Calculated properties

Compound  Space group  System  Theory  Remark  Result
SiHCl3* → SiCl3* + H* on N-precovered, Si-terminated Mo3Si(110) (11.8 N/nm²)  -  simulation cell of 1.35 nm² in the surface plane  RPBE//rev-vdW-DF2  not checked against measurements; the surface itself rearranges; the layer rearranges into a lower form than its reference; the layer rearranges into a higher form than its reference, and a lower one may exist; the layer has a lower arrangement that the search missed; may include a further rebuilding of the surface  reaction energy (each species adsorbed separately) -1.41 eV
O-covered Pt(111) (0.25 ML, fcc sites, 2×2)  -  surface Pt atom (bonded to H and 9 Pt; 1.1 Å below the adsorbate-free surface's top heavy atom) beside reacted pyridine (split into C5H4N (on O and Pt) and H (on Pt)), areal coverage of 0.94 per square nanometer  r²SCAN ΔSCF on r²SCAN+rVV10 geometries  its lab check passed, but had no case like this; other products may be lower  core-level Pt 4f7/2 binding energy (from the Fermi level, calibrated to one measured line) 71.67 eV; core-level Pt 4f7/2 binding-energy shift (relative to the substrate's own line) 0.61 eV; initial-state part of the Pt 4f7/2 shift (relative to the substrate's own line) 0.19 eV; final-state (screening) part of the Pt 4f7/2 shift (relative to the substrate's own line) 0.42 eV
amorphous SiO2 with a surface OH density of 4.1 nm⁻²  -  reaction O-H* + SiH3(NsBu2) → O-SiH3* + HNsBu2 (first ligand exchange; NsBu2 = di-sec-butylamido), periodic cell with a 1.45 nm² cross section  rev-vdW-DF2//r²SCAN+rVV10  r2SCAN+rVV10 missed its lab check on barriers; one patch of a glass that a learned potential made  activation barrier (from an intermediate) 0.14 eV; transition-state energy (relative to the separated reactants) -1.00 eV; reverse barrier (largest rise from a minimum to a saddle) 0.29 eV; overall barrier (largest rise from any state to a later one, desorption included) 0.63 eV
3C-carborundum  F-43m  substitutional platinum impurity at the silicon site (Pt_{Si}), 3C polytype, charge 0, spin 1, about Cs symmetry, nucleus: C with 3 Si at 1.84 to 1.88 Å and 1 Pt at 2.04 Å, 2.04 Å from the atom with the most spin, mean of 2 alike  r²SCAN on HSE06 geometries  the ground state is unsure; in a test radical the isotropic part was over 25% off the all-electron value  isotropic ¹³C hyperfine coupling a 13.9 MHz; axial ¹³C hyperfine coupling b (A∥ = a + 2b) 7.75 MHz
m-zirconium(IV) oxide  -  substitutional fluorine impurity at the oxygen site complexed with a substitutional yttrium impurity at the zirconium site (F_{O}–Y_{Zr}), charge +1, spin 1/2, on the O site with 3 Zr at a mean 2.09 Å, about C1 symmetry, nucleus: O with 2 Zr at 2.16 to 2.18 Å and 1 Y at 2.40 Å, with the most spin  hybrid DFT (HSE06)  -  isotropic ¹⁷O hyperfine coupling a -43.9 MHz; axial ¹⁷O hyperfine coupling b (A∥ = a + 2b) -119 MHz; quadrupole coupling eQVzz/h of ¹⁷O -14.5 MHz; field-gradient asymmetry η 0.25; net spin on the atom (in its Voronoi cell) 0.808 electrons; net s spin on the atom (in its PAW sphere) 0.011 electrons
free-standing (001) slab of antipolar orthorhombic (Pbca) ZrO2 with 6 cation layers  -  clean film indexed on a 10.1 × 5.3 × 5.1 Å cell, 1 Al_Zr with 1 interstitial H per 53 Å² surface supercell, dopants in the outer cation layer  PBEsol on r²SCAN+rVV10 geometries  the same calculation in r2SCAN+rVV10 missed its lab check; includes a lasting rearrangement of the host with the dopants in the middle; includes a rearrangement of a face with the dopants in the middle  segregation energy from the film's middle (negative if favorable) -1.536 eV per Al
monoclinic hafnium(IV) oxide  -  substitutional scandium impurity at the hafnium site complexed with a substitutional yttrium impurity at the hafnium site (Sc_{Hf}–Y_{Hf}), most stable geometry for each charge state  hybrid DFT (HSE06)  the pair may not be bound; not checked against measurements  change in formation energy at a hydrostatic volume change of -1.5% (charge -2, Fermi level at the valence band top) 173 meV; change in formation energy at a hydrostatic volume change of +1.5% (charge -2, Fermi level at the valence band top) -150 meV; change in formation energy at -2% biaxial strain in the (001) plane (charge -2, Fermi level at the valence band top) 457 meV; change in formation energy at +2% biaxial strain in the (001) plane (charge -2, Fermi level at the valence band top) -371 meV; change in formation energy at -1% strain under uniaxial stress along [100] (charge -2, Fermi level at the valence band top) 126 meV; change in formation energy at +1% strain under uniaxial stress along [100] (charge -2, Fermi level at the valence band top) -127 meV
cubic boron nitride  -  zinc interstitial (Zn_{i})  G₀W₀@r²SCAN + r²SCAN relaxation energies  a lower state may be missing; the guest may have taken a host atom's site; not converged with the cell's size; the host's gap may be too narrow; not checked against measurements  transition level above valence band (+2/0) 2.95 eV; transition level above valence band (0/-2) 5.55 eV
amorphous In-Ga oxide (In:Ga = 1:2)  -  Ga atom (neighbours O at 1.85, 1.85 and 1.89 Å; H at 1.55 Å; nearest metal Ga at 3.00 Å; 1.55 Å from the defect) at interstitial H (charge -1; as H on metal; nearest metals Ga at 1.5 Å, In at 2.7 Å, Ga at 2.8 Å, Ga at 3.5 Å and Ga at 3.6 Å)  LAK ΔSCF on r²SCAN geometries  not checked against measurements; a learned potential made the glass; usually not the lowest form at this charge; includes a lasting rearrangement of the glass; without the cell's charged background, about 0.2 eV higher per unit of positive charge  core-level Ga 2p binding-energy shift (relative to its element's mean in the defect-free film) -0.45 eV
hafnium(III) nitride  Fm-3m  iridium diffusion by exchange with a vacancy, Hf sublattice, paired with V_Hf, rich limits at the elemental references or the onset of spontaneous vacancy formation, other compounds not considered  optB86b-vdW on r²SCAN geometries  the same calculation in r2SCAN missed its lab check; diffusion in real samples may be far faster  activation energy of diffusion with equilibrium vacancies (Hf-rich) 4.39 eV; activation energy of diffusion with equilibrium vacancies (N-rich) 2.73 eV
Si vacancy with added H near the interface of HfO2/SiO2 on Si0.75Ge0.25(001) strained to Si  -  3.1 Å deep in Si0.75Ge0.25, from interface 1 at its top (001) face bordering SiO2  TASK  one site in one model; shallow levels aren't counted  stable charge with the Fermi level at the VBM of Si0.75Ge0.25 0.00 e; stable charge with the Fermi level at the CBM of Si0.75Ge0.25 -1 e
α-Al2O3(0001), initially bare, with O replaced by 2 F at 7.3 per nm²  -  recoil ejection of AlF from the surface, 8.51 eV kick of the AlF group as a whole away from the surface along its normal, attached through 1 Al-O and 2 Al-F bonds, Al 0.88 Å below the topmost atom, 1.37 nm² cell at 0 K, one trajectory  r²SCAN molecular dynamics  -  gain in potential energy (at 155.91 fs) 6.13 eV; gain in potential energy (at 251.57 fs) 6.35 eV